Calculated properties

crystal, system, method, remark, result
"HCl adsorbed on GaN(10-10), with one F on each top Ga and one H on each top N", "coverage 1.01 per nm², intact", ωB97M-V//r2SCAN+rVV10, "not checked against measurements; at best metastable, as a reacted form is lower in r2SCAN+rVV10", adsorption energy (negative if bound) -0.48 eV
"tricarbonyl(1,3-cyclohexadiene)ruthenium adsorbed on amorphous SiO2 with 4.1 OH per nm²", "coverage 0.69 × 10¹⁴ cm⁻², molecular state", ωB97M-V//r2SCAN+rVV10, "the same calculation in r2SCAN+rVV10 missed its lab check; one small patch, and a learned potential made the glass; the surface is metastable, as it has a lower form", adsorption energy (negative if bound) -0.96 eV
W(NtBu)2(NMe2)2 adsorbed on amorphous HfO2 with 6.7 OH per nm², "coverage 0.42 × 10¹⁴ cm⁻², molecular state", RPBE-D3//r2SCAN+rVV10, "not checked against measurements; one small patch, and a learned potential made the glass; at best metastable, as a reacted form is lower in r2SCAN+rVV10", adsorption energy (negative if bound) -1.39 eV
SiMe2(NMe2)2 adsorbed on bare Co(0001), "coverage 1.19 × 10¹⁴ cm⁻², molecular state", rev-vdW-DF2, the same calculation in r2SCAN+rVV10 missed its lab check, adsorption energy (negative if bound) -1.12 eV
"SiMe3Cl adsorbed on hydroxylated β-Ga2O3(010), with 5.8 terminal OH and 5.8 bridging OH per nm²", "coverage 0.73 × 10¹⁴ cm⁻², molecular state", r2SCAN+rVV10, "not checked against measurements; at best metastable, as a reacted form is lower in r2SCAN+rVV10", adsorption energy (negative if bound) -0.69 eV
atomic iodine on the silicon-terminated (112) face of tetragonal MoSi2 precovered with molybdenum at 19.4 atoms/nm², 1.24 nm² of surface per periodic cell, r2SCAN+rVV10//rev-vdW-DF2, the same calculation in rev-vdW-DF2 missed its lab check on clean surfaces; the surface itself rearranges; the layer rearranges into a lower form than its reference, adsorption energy (negative if bound) -4.46 eV; change in adsorption energy from the clean surface (positive if weaker) -1.67 eV
"di-sec-butylamine adsorbed on hydroxylated α-Al2O3(0001), with 15.3 bridging OH per nm²", "coverage 0.73 per nm², intact", ωB97M-V//r2SCAN+rVV10, not checked against measurements, adsorption energy (negative if bound) -1.01 eV
AsH3 on 1 ML fcc-site H preadsorbed on Ru(0001), "coverage 0.99 × 10¹⁴ cm⁻², molecular state", RPBE, not checked against measurements, adsorption energy (negative if bound) 0.32 eV
Al(acac)Cl2 adsorbed on Al/Rh-terminated RhAl(110), acac: acetylacetonate, RPBE//rev-vdW-DF2, the same calculation in rev-vdW-DF2 missed its lab check, "adsorption energy (negative if bound) 0.68 eV; formation energy (against Al(s), CH4(g), H2O(g), HCl(g) and H2(g)) 2.92 eV"
"SiMe3(NHSiMe3) adsorbed on Si(111), with one H on each top Si atom", "coverage 0.87 × 10¹⁴ cm⁻², molecular state", ωB97M-V//r2SCAN+rVV10, not checked against measurements, adsorption energy (negative if bound) -0.51 eV
"RuCp2 adsorbed on hydroxylated wurtzite ZnO(10-10), with 3.0 terminal OH, 3.0 bridging OH and 3.0 H2O per nm²", "coverage 0.75 × 10¹⁴ cm⁻², molecular state", r2SCAN+rVV10, not checked against measurements, adsorption energy (negative if bound) -0.74 eV
H2 adsorbed on Rh(111) with an O precoverage of 7.9 nm⁻², 1.01 nm² of surface per periodic cell, optB88-vdW//rev-vdW-DF2, the same calculation in rev-vdW-DF2 missed its lab check on clean surfaces, adsorption energy (negative if bound) -0.09 eV
SiH2(NHtBu)2 adsorbed on amorphous InGaZnO4 with 6.9 OH per nm², "coverage 0.43 × 10¹⁴ cm⁻², molecular state", RPBE-D3//r2SCAN+rVV10, "not checked against measurements; one small patch, and a learned potential made the glass; the surface is metastable, as it has a lower form; a bond of the surface opens", adsorption energy (negative if bound) -1.55 eV
"SiHMe3 adsorbed on bare Ge(100), with buckled dimers (p(2×2))", "coverage 0.78 × 10¹⁴ cm⁻², molecular state", r2SCAN+rVV10, this method missed its lab check, adsorption energy (negative if bound) -0.76 eV
"CH2F2 adsorbed on hydroxylated anatase TiO2(001), with 4.7 terminal OH per nm²", "coverage 0.78 per nm², intact", r2SCAN+rVV10, not checked against measurements; the real surface's reconstruction is left out, adsorption energy (negative if bound) -0.38 eV
SiH3F adsorbed on Ir(211), -, r2SCAN+rVV10//rev-vdW-DF2, "the same calculation in rev-vdW-DF2 missed its lab check; some starts fell apart, so it may be short-lived", "adsorption energy (negative if bound) -0.46 eV; formation energy (against HF(g), SiH4(g) and H2(g)) -1.62 eV"
Al(C2H5)Br2 on the mixed aluminum/scandium-terminated Al3Sc (111) surface, -, RPBE//rev-vdW-DF2, "the same calculation in rev-vdW-DF2 missed its lab check; some starts fell apart, so it may be short-lived", "adsorption energy (negative if bound) -0.90 eV; formation energy (against Al(s), HBr(g), CH4(g) and H2(g)) -1.40 eV"
"ZrCl4 on the TiN(111) surface passivated by 1 ML of oxygen in the next nitrogen lattice sites, a third of it O-H groups and the rest bare O", "coverage 1.08 × 10¹⁴ cm⁻², molecular state", r2SCAN+rVV10, not checked against measurements; an idealized termination, adsorption energy (negative if bound) -1.35 eV
"B2H6 at the OH-terminated 4H-SiC(0001) surface, one OH per topmost Si", "coverage 1.02 × 10¹⁴ cm⁻², molecular state", HSE06-D3//r2SCAN+rVV10, not checked against measurements; an idealized termination, adsorption energy (negative if bound) -0.26 eV
"SiFI3 on Si-terminated RhSi(011) (MnP prototype, axes b < a < c)", -, optB88-vdW//rev-vdW-DF2, "the same calculation in rev-vdW-DF2 missed its lab check; some starts fell apart, so it may be short-lived", "adsorption energy (negative if bound) -0.98 eV; formation energy (against HF(g), SiH4(g), HI(g) and H2(g)) -4.25 eV"
TiBr4(ads) on clean Mo(110), "coverage 0.89 × 10¹⁴ cm⁻², molecular state", r2SCAN+rVV10, "this method missed its lab check; partly dissociated, with a bond stretched by over 18%; at best metastable, as a reacted form is lower in r2SCAN+rVV10", adsorption energy (negative if bound) -4.80 eV
O2 on free-standing monolayer MoS2 with 1/16 of the top-layer S atoms removed, "coverage 0.72 × 10¹⁴ cm⁻², molecular state", r2SCAN+rVV10, not checked against measurements, adsorption energy (negative if bound) -2.21 eV
"AlMe2Cl adsorbed on zinc-blende ZnS(110), with one H2S for each top Zn, a third of them split into SH and H", "coverage 0.82 × 10¹⁴ cm⁻², molecular state", ωB97M-V//r2SCAN+rVV10, "not checked against measurements; counts from the monomer, though the vapour can be largely dimers", adsorption energy (negative if bound) -1.34 eV
"HCl(ads) on β-Si3N4(0001), surface termination 6.0 NH2/nm² + 6.0 NH/nm²", "coverage 0.67 × 10¹⁴ cm⁻², molecular state", r2SCAN+rVV10, "not checked against measurements; at best metastable, as a reacted form is lower in r2SCAN+rVV10", adsorption energy (negative if bound) -0.14 eV
AlBr adsorbed on W(110), -, optB88-vdW//rev-vdW-DF2, the same calculation in rev-vdW-DF2 missed its lab check, "adsorption energy (negative if bound) -2.78 eV; formation energy (against Al(s), HBr(g) and H2(g)) -2.59 eV"
PF3 adsorbed on Co/Si-terminated CoSi(100), -, rev-vdW-DF2, this method missed its lab check, "adsorption energy (negative if bound) -1.85 eV; formation energy (against HF(g), PH3(g) and H2(g)) -3.25 eV"
WF6 adsorbate on a hydroxylated monoclinic ZrO2(-111) surface with a bridging OH coverage of 4.5 per nm², "coverage 0.75 × 10¹⁴ cm⁻², molecular state", rev-vdW-DF2//r2SCAN+rVV10, not checked against measurements; a bond of the surface opens, adsorption energy (negative if bound) -2.19 eV
HCl adsorbed on bare GaAs(110), "coverage 0.74 per nm², intact", RPBE-D3//r2SCAN+rVV10, "the same calculation in r2SCAN+rVV10 missed its lab check; at best metastable, as a reacted form is lower in r2SCAN+rVV10", adsorption energy (negative if bound) -0.22 eV
"CoCp2 adsorbed on bare cubic TaN(100), distorted", "coverage 0.65 per nm², intact", rev-vdW-DF2, "the same calculation in r2SCAN+rVV10 missed its lab check; partly dissociated, with a bond stretched by over 18%; the thin slab distorts; the surface is metastable, as it has a lower form", adsorption energy (negative if bound) -2.09 eV